Computed values

According to GGA-PBE, CoPd2Ni [P4/mmm] (+3% biaxial strain in the (110) plane) has a magnetic moment of 0.9 μB per atom.

At the GGA-PBEsol level, Co2PtPd2Ni3 [Pmm2] (+1.5% shear strain between [001] and [100]) shows a magnetic moment of 0.9 μB per atom.

According to GGA-PBEsol, CoSi [P4/mmm] has a magnetic moment of 0.2 μB per atom.

According to WC, LuCoMnO4 [R3m] (-3% biaxial strain in the (0001) plane) has a magnetic moment of 1.0 μB per atom.

According to PBE+U, TiMnO$_{3}$F$_{2}$ [P2$_{1}$/m, no. 11] has a magnetic moment of 0.4 μB per atom.

At the r²SCAN level, Ba2Mn5Ge3O18 [P-6] shows a magnetic moment of 0.5 μB per atom.

According to r²SCAN, fcc Ni (+1.5% biaxial strain in the (001) plane, other dimensions held) has a magnetic moment of 0.7 μB per atom. Experiment gives unstrained Ni (Fm-3m) a saturation moment per atom of 0.6 μB (bulk value).

According to PBE+U, In2Mn2O7 [Fd-3m] has a magnetic moment of 0.5 μB per atom.